Simulation summary

Crystal  Symmetry  Case  Functional  Remark  Result
Al₄Li₅  C2/m, No. 12  Pb on the Al site (Pb(Al)) (next to 3 Al and 11 Li), substituted fraction x = 1/32  PBE  -  DOS near EF (about ±0.4 eV) 0.164 states/eV per atom
WMo3Ge4Si4  P4mm  -  WC  -  DOS near EF (about ±0.4 eV) 0.205 states/eV per atom
AuCo  P4/mmm, No. 123  -  r2SCAN  -  DOS near EF (about ±0.4 eV) 0.634 states/eV per atom; spin polarisation near the Fermi level -57.31 %; largest single-site spin moment (m_max) 2.109 μB; ΔH_mix from the Fm3̄m end members Au and Co 234.0 meV per atom
cubic silicon diarsenide  -  Se on the As site (Se(As)), substituted fraction x = 1/16  PBEsol  -  DOS near EF (about ±0.4 eV) 0.214 states/eV per atom
Nb₂CSn MAX phase  -  O on the C site (O(C)), 12.5% O doping  r2SCAN  -  DOS near EF (about ±0.4 eV) 0.482 states/eV per atom
ScLa₃Ge₃  P6̄m2, No. 187  Ti on the Sc site (Ti(Sc)), substituted fraction x = 1/4  RPBE  -  DOS near EF (about ±0.4 eV) 0.699 states/eV per atom; spin polarisation near the Fermi level 10.83 %; total spin magnetic moment of the cell 1.218 μB; largest single-site spin moment (m_max) 0.801 μB
Al₄Cu₃  C2/m, No. 12  B on the Al site (B(Al)) (next to 5 Al and 7 Cu), substituted fraction x = 1/20  r2SCAN  -  DOS near EF (about ±0.4 eV) 0.305 states/eV per atom
HfNb2  P-3m1  Mn substituting for Hf, 25% Mn  r2SCAN  -  DOS near EF (about ±0.4 eV) 1.226 states/eV per atom
α-yttrium trialuminide  -  -  LAK  -  DOS near EF (about ±0.4 eV) 0.292 states/eV per atom
dinickel boride  I4/mcm, No. 140  Zn on the Ni site (Zn(Ni)), substituted fraction x = 1/16  PBEsol  -  DOS near EF (about ±0.4 eV) 0.540 states/eV per atom
B1 hafnium(III) nitride  -  P on the N site (P(N)), substituted fraction x = 1/16  r²SCAN+SOC  -  DOS near EF (about ±0.4 eV) 0.294 states/eV per atom
SnWSe₄  P6̄m2, No. 187  Cr on the W site (Cr(W)), substituted fraction x = 1/4  LDA  doubtful  DOS near EF (about ±0.4 eV) 0.377 states/eV per atom